We ran PBEsol on the (11-20) surface of Sn2Pb2MgS5 (R3m, #160) (d_slab = 8.0 Å) and found that its surface energy σ is 0.31 J/m². When a neutral Co vacancy (VCo) in AlPdCoSc (F-43m, #216) (32 atoms/cell) is calculated with PBEsol+DMFT, the maximum PM-phase persistent d-shell moment is 0.614 Bohr magnetons and the maximum instantaneous local moment of a d shell is 1.499 Bohr magnetons. When a neutral P vacancy (VP) (site 1 of 4) in Al6NP4As (Pm, #6) (24-atom cell, μi = μi(pure element)) is calculated with LDA (remark: doubtful: it includes the strain energy of another functional's geometry), the E_form is 3.16 eV. When the (110) surface of AgRuZrSc (P4mm, #99) (d_slab = 6.7 Å) is calculated with r²SCAN+D3(BJ), the D(E) averaged from about 0.2 eV below to about 0.2 eV above EF is 0.678 states/eV per atom. We ran r²SCAN on BiCoZr3 (P2_1/m, #11) and found that its D(E) averaged from about 0.2 eV below to about 0.2 eV above EF is 0.789 states/eV per atom. We ran r²SCAN on Cs2AgCoI5Cl (Cm) and found that its enthalpy of formation is -1.03 eV/atom. We ran HISS on a Lu-on-Gd substitution (LuGd) in AlNiGd (P-62m, #189) (1/9 substitution) and found that its D(E) averaged from about 0.4 eV below to about 0.4 eV above EF is 0.496 states/eV per atom, its near-EF spin polarization is 4.77 %, its total spin magnetic moment of the cell is 59 Bohr magnetons and its max. atomic spin moment ms is 7.169 Bohr magnetons. When a neutral Cd-on-Zn antisite (CdZn) (site 1 of 3) in Zn3HgCd4Se8 (Cm, #8) (32-atom cell, μi = μi(pure element)) is calculated with PBEsol, the E_form is 0.19 eV.